First-principles data

- LaY3As4 (space group Cmmm, #65), (010) face, outermost layer LaYAs2, subsurface Y2As2 and, on the other side, outermost layer Y2As2, subsurface LaYAs2: r2SCAN+rVV10 mean E_surf 0.86 J/m^2, average tensile surface stress (τ_11 + τ_22)/2 1.3 N/m
- Ni2V2O7 (space group C2/m, #12), (110) face, outermost layer O, subsurface O and Ni: r2SCAN+U height of occupied surface states above the valence-band maximum (VBM) 0.13 eV, mean of the two principal surface stresses (tension positive) 2.5 N/m